DFT results

F<sub>6</sub>Ni<sub>2</sub>OZn<sub>2</sub> (#227)
functional: PBE+U
a-axis lattice constant: 9.999 Å

La2CoGa7 (P-4m2)
functional: DFT-PBE
a-axis lattice constant: 4.295 Å
lattice parameter c: 10.73 Å